At the RPBE level, the Σ5 (210)[001] symmetric tilt grain boundary in fcc Cu (elongated normal to the grain boundary at 0 K with transverse dimensions constrained, 30-site bicrystal of least width 3.6 Å, boundaries separated by 12 Å, 520 eV plane-wave cutoff, strain based on the clean bicrystal's length, positive values tensile) shows a normal stress at 18% elongation of 14.9 GPa. At the r2SCAN level, a H_i center in h-BN (at the measured lattice, charge -1, C3v symmetry, local vibrational mode: the only one, mainly a stretch of B-H) (remark: the neighbours' giving way would lower it by roughly 2%) shows an anharmonic fundamental frequency in the independent-mode approximation of 2501 cm^-1, an anharmonic first-overtone frequency of 4956 cm^-1, an anharmonic fundamental wavenumber with deuterium substituted for hydrogen of 1834 cm^-1, an anharmonic H/D frequency ratio of 1.364 and a relative frequency shift due to anharmonicity Δν_anh/ν_harm of -2.0 %. According to r²SCAN ΔSCF on r²SCAN+rVV10 geometries, a Cl atom (bonded to 3 W of the surface) of reacted TaCl5 (split into Cl4Ta (on W) and Cl (on W)) on bare W(110) (coverage 0.88 per nm²) (remark: its lab check passed, but had no case like this; other products may be lower) has a Cl 2p3/2 binding energy (referenced to the Fermi level, calibrated to one measured line) of 199.52 eV. At the HSE06 (relaxed in HSE06) level, interstitial H in amorphous Ga-Zn oxide (Ga:Zn = 1:2) (156-atom sample no. 3, Fermi level at the conduction band minimum, against ½H2) (remark: a learned potential made the glass; not checked against measurements) shows a formation energy of the energetically most favourable site, charge +1 of -0.80 eV and a defect formation energy at the lowest-energy site (q = -1, only the hydride counted for q = -1) of 0.16 eV. At the HSE06 level, an Al_Si center in β-Si3N4 (most stable geometry for each charge state) (remark: the supercell may bias an open shell's anisotropy; not checked against measurements) shows a CTL (0/-1) referenced to the valence band edge, cell volume changed hydrostatically by -1.5% of 0.585 eV, a CTL (0/-1) referenced to the valence band edge, cell volume changed hydrostatically by +1.5% of 0.598 eV, a (0/-1) charge transition level above the VBM at -2% biaxial strain in the (001) plane of 0.456 eV, a (0/-1) charge transition level above the VBM at +2% biaxial strain in the (001) plane of 0.752 eV, a Fermi level above EV at which the stable charge state changes between 0 and -1, for the lowest-energy defect orientation at -1% strain under uniaxial stress along [100] of 0.575 eV and a Fermi level above EV at which the stable charge state changes between 0 and -1, for the lowest-energy defect orientation at +1% strain under uniaxial stress along [100] of 0.615 eV. According to r²SCAN with semicore states, the 12 Ga atoms in amorphous In-Ga-Zn oxide (In:Ga:Zn = 1:1:4) (defect-free, quenched sample 4) (remark: such values missed their lab check; a learned potential made the glass) has a site-averaged absolute value of C_Q for ⁷¹Ga (all Ga sites) of 17.2 MHz. At the HSE06 level, H interstitial defect in a low-density amorphous InGaZnO4 network (5.24 g cm⁻³) (average over 4 sites with 2 In around the site) (remark: a learned potential made the glass; not checked against measurements; in r2SCAN it would probably ionise first at some sites) shows a ΔE‡ of the lowest-barrier H hop among metals, defect charge -1 of 0.77 eV. According to HSE06, vacant O site near the boundary between non-crystalline HfO2 and non-crystalline In3GaZn2O8 (within non-crystalline In3GaZn2O8, 1.2 Å from interface no. 1) (remark: one site in one model; a metastable level; the glass itself may hold the carrier; this method missed its lab check) has a (+1/0) charge transition level above the VBM of amorphous In3GaZn2O8 of 1.64 eV. According to r2SCAN, a P_i center in MgO [Fm-3m] (remark: the spin is unsure; a lower state may be missing; the guest may have taken a host atom's site) has a number of unpaired spins in charge state -3 of 0.0. According to r²SCAN+rVV10 on rescaled rev-vdW-DF2 geometries, one gallium atom incorporated in delta-phase Ni2Si at the silicon lattice site 3.1 Å below the (100) surface terminated by nickel (indices refer to a cell with b < a < c) (remark: the same calculation in rev-vdW-DF2 missed its lab check on pure metals; the clean slab may be magnetic) has a formation energy of substitutional Ga at the Si site relative to GaH3(g) − 3/2 H2(g) and Si(s) of -0.86 eV. According to RPBE//rev-vdW-DF2, BCl2(ads) → BCl(ads) + Cl(ads) on the Rh(211) surface (remark: not checked against measurements) has a reaction energy at infinite separation of the adsorbed species of -1.38 eV. At the r2SCAN level, the Cu–vacancy pair moving on the Ir sublattice in fcc Ir (path: the lowest for long-range travel) (remark: a rival form or path lies close; the same calculation in PBEsol missed its lab check) shows a pressure derivative of the migration barrier, dE_m/dP of 2.3 Å³, a lowest slope of migration energy vs. tensile biaxial strain in the (111) plane among hop orientations of -131 meV/%, a strain derivative of the migration barrier for biaxial strain in the (111) plane (tensile positive), maximum over orientations of -53 meV/%, a lower limit over orientations of the slope of hopping barrier versus tensile strain, uniaxial loading along [100] of -140 meV/% and a largest (most positive) strain coefficient of the migration energy among orientations, under uniaxial tension along [100] of 35 meV/%. At the r²SCAN-D4/SMD//B3LYP-D4 with no outer waters and a literature proton hydration energy level, the aqueous half-reaction [TiO(H2O)5]²⁺ + e⁻ ⇌ [Ti(OH)2(H2O)4]⁺ (remark: the same calculation in ωB97M-V/SMD missed its lab check; the method's mean absolute error on like measurements is 0.26 V) shows a standard reduction potential vs. SHE of -0.34 V. According to r²SCAN+rVV10, a t-HfO2 (001) slab in vacuum (P42/nmc, 8 cation layers) (Miller indices based on a 3.6 × 3.6 × 5.2 Å unit cell, relaxed in-plane lattice constants, areas taken before relaxation, unpassivated) (remark: not checked against measurements; the film left that phase as it relaxed, and what it became depends on the search) has a slab energy in excess of the bulk crystal divided by the total area of both surfaces of 1.205 J m-2, a relative energy ΔE referenced to monoclinic P21/c bulk of 366.7 meV per cation and a size of the vacuum-level shift from one face to the other of 0.00 eV. At the PBE0-D3(BJ)/SMD//B3LYP-D4 with 12 explicit outer waters level, the aqueous equilibrium [Cu(H2O)4]⁺ + C5HF6O2⁻ ⇌ [Cu(C5HF6O2)(H2O)2] + 2 H2O (ligand, in any protonation state: hexafluoroacetylacetonate) (remark: the same calculation in ωB97M-V/SMD missed its lab check; the method's mean absolute error on like measurements is 2.2 log units) shows a log10 of the stability constant at 25 °C of 3.9. At the r²SCAN-D4/SMD//B3LYP-D4 level, the aqueous cleavage of the Si-N bond of Si(NHSiH3)2F-NHSiH3 (a cluster model of silicon nitride) by HF with HCl (3 further explicit waters, etchant at 1 mol/L, its parts already together, associative path) (remark: this method missed its lab check; in ωB97M-V/SMD it lies below a neighboring minimum, so is no barrier from that side) shows a Gibbs free energy of the fourth transition state (H transfer) relative to the separated reactants at 25 °C of -35.4 kJ mol⁻¹. According to TASK on r²SCAN+rVV10 geometries, Ta-doped 2H-MoTe2 (P63/mmc) with 3.12% of Mo sites substituted (4.1×10²⁰ cm⁻³) (neutral dopants periodically arranged in the layered bulk, cell fixed to the undoped r2SCAN+rVV10 one, spin-orbit interaction omitted) (remark: the same calculation in HSE06 missed its lab check) has a calculated shift in bandgap energy from the undoped to the doped crystal (host-like band edges) of -0.025 eV. At the r²SCAN on r²SCAN+rVV10 geometries level, a free-standing Hf0.5Zr0.5O2 slab (parent phase: polar orthorhombic Pca21, orientation: (111), cation layers: 2) (P along c, Hf and Zr ordered on alternate planes, F⁻ adsorption on the positive side and F-for-O substitution on the negative side, 1 of each per 45 Å²) (remark: not checked against measurements) shows a γ_surf (mean of both faces, relative to the crystal and free HF and H2O at 0 K) of 0.81 J m-2, an E − E_ref (ref.: bulk monoclinic P21/c with isolated HF and H2O at 0 K) of 625.1 meV per cation, a polymorph energy of the bulk from which the slab was cut, measured from the monoclinic (P21/c) bulk of 54.6 meV per cation, a per-pair energy of placing charges on the bare film's surfaces by reaction with HF and elimination of H2O (negative means energetically favourable) of -2.801 eV and a vacuum level difference between the polar faces (positive minus negative) of 0.54 eV. At the rev-vdW-DF2//r²SCAN+rVV10 level, the reaction PH3(g) + Cl* → PH2* + HCl(g) (exchange with a surface group; the two bonds swap partners) at a surface Ge atom next to Si on Si(001) surface with a 2×1 surface unit cell and Cl termination (2.36 nm² simulation cell) (remark: not checked against measurements) shows a precursor-state adsorption energy before reaction (negative = bound) of -0.13 eV, an energy change on going from the separated reactants to the separated products of 0.17 eV and an E(adsorbed products) − E(separated reactants), before desorption of 0.46 eV. According to ωB97M-V//ωB97X-D3(BJ), the RuH2(PF3)3⁺ (rearranged structure) + PF3⁻ ion-pair channel of electron collisions with RuH2(PF3)4 in the gas phase (remark: not checked against measurements) has a thermochemical threshold at 0 K of 10.29 eV. At the CCSD(T)//ωB97X-D3(BJ) level, the gas-phase dissociative electron attachment e⁻ + nBuOH → CH3CH2CH2CHOH⁻ + H (parent molecule: 1-butanol) (remark: not checked against measurements) shows a thermochemical threshold at 0 K of 4.09 eV. At the PBE0-D3(BJ) level, the gas-phase reaction As(OEt)3 → As(OH)(OEt)2 + C2H4 (remark: not checked against measurements) shows a single-step barrier height in enthalpy at 298 K of 242.7 kJ mol⁻¹ and a molar entropy of activation for one step at 298 K and 1 bar of -7 J/(mol K). According to r²SCAN+rVV10//rev-vdW-DF2, Rh(CH2CHCH2)(CO)2 on Al/Rh-terminated RhAl(110) (remark: the same calculation in rev-vdW-DF2 missed its lab check) has an adsorption energy (negative values indicate binding) of -3.33 eV and a formation energy (reference phases: Rh(s), CH4(g), H2O(g), H2(g)) of 5.29 eV. According to r²SCAN+rVV10 on rev-vdW-DF2 geometries, an ordered monolayer of the amine C4H11N (R-NH2 → RNH2*, R = butyl) on clean anatase TiO2(101) surface (2.58 molecules/nm², 1 per cell) (remark: this kind of calculation missed its lab check; such changes were mostly too negative) has a work function change upon coating (vacuum level shift, no band bending) of -1.89 eV. At the optB88-vdW//r²SCAN+rVV10 level, the reaction Hf(NO3)4 → HfN3O9* + NO3* (in which further bonds part too) on bare TiN(100) surface (1.16 nm² periodic slab model) (remark: not checked against measurements; other bonds change too) shows a final-state energy with products adsorbed, relative to reactants at infinite separation of -7.69 eV. According to B2GP-PLYP-D3(BJ)//ωB97X-D3(BJ), gaseous OsH2⁻ (quartet, anion of: osmium dihydride) has an electronic spin-state splitting E_doublet − E_quartet of 0.60 eV. At the r2SCAN level, the Si adatom on the ThSi2-type LaSi2(101) surface with Si termination (unreconstructed) (remark: not checked against measurements; its lowest form is Si vacancy plus 2 × Si adatom; a lower path may exist; another, rearranged cut of this plane is lower; this ideal face wouldn't be stable in equilibrium) shows a Vineyard frequency prefactor, hop along [010] of 3.4 THz and a magnitude of the imaginary frequency at the saddle point, along [010] of 2.2 THz. At the transition-state theory on HSE06-D3(BJ)//r²SCAN+rVV10 level, the reaction O-H* + HfCp(OMe)3 → O-Hf(C5H5)(OMe)2* + MeOH (HfCp(OMe)3 = (cyclopentadienyl)trimethoxohafnium) at a full inhibitor layer of acetic acid (bound by AcOH + OH* → C2H3O2* + H2O; 3.4 per nm²), less one molecule per cell, on amorphous SiO2 with 4.1 OH per nm² (1.45 nm² cell, gas at 10 Pa) (remark: not checked against measurements; one patch of a glass that a learned potential made; the slab has a lower form; with estimated vibrations) shows a log10 of the net rate per site in s⁻¹ at 150 °C, for this reaction in the absence of competing ones of 2.4, a log10 of the net rate per site in s⁻¹ at 250 °C, for this reaction in the absence of competing ones of 1.0 and a log10 of the net rate per site in s⁻¹ at 350 °C, for this reaction in the absence of competing ones of 0.1. At the PBEsol level, wurtzite AlN with Gd on 8.33% of the cation sites ((0001) film at -1% biaxial strain, one quasi-random Al44Gd4N48 cell, uniform polarization reversal through the layered hexagonal structure) shows a ferroelectric polarization Ps along c, half of the total reversal 2P_s of 131.3 μC/cm2. At the ωB97M-V//ωB97X-D3(BJ) level, the gas-phase dissociation SiHMe(OEt) → SiMe(OEt) + H (remark: not checked against measurements) shows a bond dissociation energy at 0 K of 2.13 eV. At the transition-state theory on optB88-vdW//r²SCAN+rVV10 (no better than guessing on published processes) level, the initial uptake of MoO2Cl2 after the inhibitor butanethiol (100 Pa; a full layer wherever it stays) on clean TiC(100) vs. a-HfO2 with 6.7 OH/nm² (precursor pressure at the surface 10 Pa) (remark: r2SCAN+rVV10 missed its lab check on sticking probabilities; first steps on ideal surfaces, not a film's selectivity; one patch of a glass that a learned potential made; the limits are for a further step that takes 1 s or no time; this approach missed its lab check on selectivity) shows a log₁₀ of uptake rate on TiC(100) over HfO2 (lower limit, 250 °C) of 0.0 and an upper bound on log10(r_TiC(100)/r_HfO2) at 250 °C of 3.2. According to RPBE//rev-vdW-DF2, the surface reaction Al(CH3)2_ads → Al(CH3)_ads + CH3_ads on RuAl(100), Al termination (remark: this method puts whole depositions too far uphill) has a reaction energy at infinite separation of the adsorbed species of 0.27 eV.